First-principles data

When N_{Al} in wurtzite aluminum nitride in #186 (q = -2, S = 1, approx. Cs point group) is calculated with r2SCAN on HSE06 geometries, the net spin magnetization summed over all Al sites is 0.13 electrons and the net spin magnetization summed over all N sites is 1.87 electrons.
We ran HSE on Wᵢ in alpha-alumina in #167 (spin-1/2 center with charge +1 and approximate inversion symmetry (Ci)) and found that its net spin magnetization summed over all Al sites is 0.04 electrons, its net spin magnetization summed over all O sites is 0.24 electrons and its net spin magnetization summed over all W sites is 0.72 electrons.